[DFT-r2SCAN] Ge5Si2C (Cm): mean density of states in a window of roughly ±0.4 eV centred on E_F = 0.053 states/eV per atom
[DFT-r2SCAN] Ag₃Pd₄ (C2/m, monoclinic): a-axis length = 4.910 Å, b = 19.74 Å, c lattice constant = 2.794 Å, crystallographic density D_x = 11.18 g/cm³, ⟨d_NN⟩ = 2.792 Å, average distance d_avg from Ag to the 12 nearest atoms = 2.824 Å
[DFT-r2SCAN] SrMg2Ag4 (I4/mmm): cell volume per atom = 21.3 A^3/atom
[DFT-HSE06] ordered Mg₀.₇₅Hg₀.₂₅Se (Pmn2₁, orthorhombic): calculated widest band gap in the vicinity of the Fermi level = 2.529 eV, calculated HOMO-LUMO gap = 2.529 eV